Calculations on the reaction [C2H2N3]* + Mo(CO)6 → [C2H2N3]Mo(CO)5* + CO at a full inhibitor layer of 1,2,4-triazole (bound by triazole + OH* → C2H2N3* + H2O; 3.4 per nm²) on amorphous SiO2 with 4.1 OH per 100 Å² of surface (in-plane cell area 1.45 nm², pressure of the gas 10 Pa) with transition-state theory on r²SCAN+rVV10 (remark: not checked against measurements; one patch of a glass that a learned potential made; the slab has a lower form; with estimated vibrations) yield a Arrhenius activation energy of desorption of the gaseous product (250 °C) of 0.10 eV, a log10 of the prefactor of desorption of the gaseous product in s⁻¹ (250 °C) of 13.5 and a log10 of the rate constant of desorption of the gaseous product in s⁻¹ (250 °C) of 12.6.